Ru in an interstitial position in BiSbTe3 in P2/m (an ordered alloy) was studied in DD-RSH-CAM, where its distance from the Ru atom to its nearest neighbour, Te (charge +2) equals 2.71 Å, its distance from the Ru atom to its nearest neighbour, Te (charge +1) equals 2.72 Å and its distance from the Ru atom to its nearest neighbour, Sb (charge 0) equals 2.62 Å.